Formula & Symmetry & Functional & Volume [Å³ per atom] \\
\hline
AgInTe4 & P-1 & r2SCAN & 30.6 \\
Au$_3$Sn$_3$BiSb$_2$ & P1 & PBEsol & 25.3 \\
CaMgCu$_2$P$_2$ & P$\bar{3}$m1 & PBEsol & 16.3 \\
tetragonal Heusler MnRh$_2$Sb & - & PBEsol & 14.9 \\
ordered Hf$_{0.5}$Zr$_{0.25}$Ti$_{0.25}$Ir$_2$Zn & Imm2 & PBEsol & 14.9 \\
ordered Sc$_2$AgZn$_{0.75}$Cd$_{0.25}$ & Fmm2 & PBEsol & 19.1 \\
Y$_3$AlN$_4$ & Pm$\bar{3}$m & PBEsol & 13.2 \\
Ti$_2$Cr$_2$C$_3$ & C2/m & CHGNet 0.3.0 (machine-learned potential) & 10.5 \\